According to r²SCAN, Ba2RhNi (R3m) has a unit-cell edge length a of 4.289 Å and a c of 25.67 Å.

At the LAK level, a trirutile Bi2MgO6(001) slab (thickness t = 14.7 Å) shows an electron affinity of 6.26 eV.

According to r²SCAN, LaRhSi2 (C2/c, no. 15) has a DOS within ~0.4 eV of EF of 0.506 states/eV per atom.

According to rVV10, a neutral Se-on-Pd antisite (next to 6 Se) in Pd3Se4 (R-3m) (28-atom cell, Pd-rich) has a defect formation enthalpy ΔHf of 1.81 eV.

At the optPBE-vdW level, Lu3N12W4Y (C2, no. 5) (remark: doubtful: it includes the strain energy of another functional's geometry) shows a ΔE_mix vs. C2/c YWN3 and C2/c LuWN3 of 5.442 meV atom⁻¹.

According to r²SCAN+SOC, neutral B in an interstitial position in Au7Cu2 (P-62m, no. 189) (27-site supercell) (remark: doubtful) has a DOS within ~0.4 eV of EF of 0.290 states/eV per atom.

According to rev-vdW-DF2, an AuInPd(11-20) slab (R-3m, no. 166) (thickness t = 8.8 Å) has a DOS within ~0.2 eV of EF of 0.352 states/eV per atom.

According to SCAN, the (100) surface of B5P2AsSb2 (C2) (11.5 Å film) has a calculated direct band gap of 0.456 eV.

At the r²SCAN level, a (11-20) film of Y2PtTe (about 12 Å thick (on the ordered crystal's own axes)) shows a work function Φ of 3.36 eV.

At the GGA-PBEsol level, a CsMo3S3(0001) slab (P6_3/m, no. 176) (thickness t = 6.6 Å) shows a work function Φ of 3.89 eV.

At the HSE level, a Pb4S3Se2Sn(010) slab (Cm, no. 8) (thickness t = 6.3 Å) shows a mean distance to the closest neighbouring atom of 2.647 Å, a height difference between the highest and lowest nuclei in the film of 4.251 Å and a minimum distance between any two atoms of 2.382 Å.

At the rev-vdW-DF2 level, an AuPt4(101) slab (I4/m, no. 87) (thickness t = 10.0 Å) shows a DOS within ~0.2 eV of EF of 1.553 states/eV per atom.

According to PET-MAD-S 1.6 (machine-learned potential), Al2InIr3 (P4/mmm, no. 123) has a lowest optical phonon frequency at Γ (imaginary shown as negative) of 70.72 cm^-1.

At the BEEF-vdW level, neutral H in an interstitial position in B2MnO6Ti (R-3, no. 148) (40-site supercell) shows a total spin moment per cell of 21 Bohr magnetons and a highest spin moment of any atom of 4.491 Bohr magnetons.

According to vdW-DF3-opt2, an AlPd4ZnZr2(10-10) slab (P-3m1, no. 164) (thickness t = 7.4 Å) (remark: doubtful: it includes the strain energy of another functional's geometry) has a specific surface energy of 2.14 J/m².

According to GGA-PBEsol, TiTaCN (R3m) has a formation enthalpy of -1.23 eV atom⁻¹.

At the GGA-PBEsol level, Hf replacing vanadium (site 3 of 3) in Ba2O9V3 (P2_1, no. 4) (on 1 of 6 sublattice sites) shows a calculated largest gap near EF of 1.969 eV and a calculated ε(lowest unoccupied) − ε(highest occupied) of 0.522 eV.

At the WC level, neutral Cu in an interstitial position in ordered PbS0.4Se0.6 (C2/m, no. 12) (30 atoms per supercell, pure elements as reference) (remark: doubtful: it includes the strain energy of another functional's geometry) shows a defect formation enthalpy ΔHf of 1.12 eV.

At the r²SCAN level, a neutral S vacancy in a sheet of HfS2Te2Zr (36-site supercell) shows a thickness excluding van der Waals radii of 3.780 Å, a mean outward relaxation of the nearest neighbours around the defect of 0.437 Å and a largest host-atom relaxation distance of 0.439 Å.

At the r²SCAN+rVV10 level, a neutral Ta vacancy in BRu3Ta (Pm-3m, no. 221) (35 atoms per supercell, pure elements as reference) shows a defect formation enthalpy ΔHf of 4.87 eV.

According to HISS, a CuMoO4(110) slab (Cmcm, no. 63) (thickness t = 4.8 Å) has a magnetic moment per atom of 0.17 Bohr magnetons per atom.

At the r²SCAN+rVV10 level, Pd replacing Ir in FeGaIrTi (F-43m, no. 216) (on 1 of 8 sublattice sites) (remark: doubtful) shows a total spin moment per cell of 1.094 Bohr magnetons and a highest spin moment of any atom of 1.154 Bohr magnetons.

According to r²SCAN, a neutral Zr vacancy in NTi2Zr (Cmmm, no. 65) (36-site supercell) has a DOS within ~0.4 eV of EF of 0.643 states/eV per atom.

At the GGA-PBEsol level, a neutral Hf vacancy (site 2 of 2) in C5Hf4Nb (C2/m, no. 12) (30 atoms per supercell, pure elements as reference) (remark: doubtful: it relaxed to a cell whose proportions differ from the given one's by over 8%) shows a defect formation enthalpy ΔHf of 8.56 eV.

According to r²SCAN+SOC, the neutral La self-interstitial in GeInLa4 (P2_1/m, no. 11) (24-site supercell) has a DOS within ~0.4 eV of EF of 0.984 states/eV per atom.

According to r²SCAN+D3(BJ)+SOC, Zr replacing Y (20-fold site) in Ag2Al7Y3 (R-3m, no. 166) (doped with 16.7% zirconium) has a DOS within ~0.4 eV of EF of 0.326 states/eV per atom.

According to GGA-PBEsol, AuCaLaZn (F-43m, no. 216) has a formation enthalpy of -0.52 eV atom⁻¹.

At the HSE level, a neutral Sc-on-In antisite defect (site 1 of 3) in In3N6Sc2Y (P4mm, no. 99) (48 atoms per supercell, pure elements as reference) (remark: doubtful: it includes the strain energy of another functional's geometry) shows a defect formation enthalpy ΔHf of -4.62 eV.

At the HSE level, the (100) surface of Pb2FeTaO6 (I4/m) (11.2 Å film) (remark: not the ground state) shows an ionization potential of 6.43 eV.

At the r²SCAN+SOC level, Ta2WMo8 (C2/m) (remark: doubtful: it includes the strain energy of another functional's geometry) shows a formation enthalpy of -0.08 eV atom⁻¹.

At the r²SCAN level, the (10-11) surface of Mg8ScPt6 (R-3) (12.3 Å film) shows a work function Φ of 3.66 eV.

At the MACE-MPA-0 (machine-learned potential) level, Ca replacing K (site 4 of 4) in K4O4Sn (P-1, no. 2) (on 1 of 16 sublattice sites) shows a substitution energy of -2.11 eV.